Crystal; Space group; Theory; E_f [eV per atom]
HoY2N3; P-3m1; DFT (r2SCAN); -2.0
MgAg7In2Sn2; I4/mmm; DFT (r2SCAN); 0.0
Au2InSb; Amm2; DFT (r2SCAN); -0.1
CaSnBi; Cmcm; r2SCAN+rVV10; -0.6